First-principles data

## (101) surface of α-cristobalite SiO2 with 4.9 Q³ silanols/nm², band of the Si-O stretch of OH bonded to Si (mixed with the bend of OH bonded to Si; motion of the slab's own bonds; 8 modes per cell) at the reacting site before the step O-H* + HfCl4 → O-HfCl3* + HCl, cell area 1.6 nm²
r²SCAN+rVV10 results
average length of the bonds undergoing the stretching vibration: 1.630 Å
Cartesian IFC between the bonded atoms in the bond direction: 26.3 eV/Å²
relative weight of the specified vibration in the band: 52 %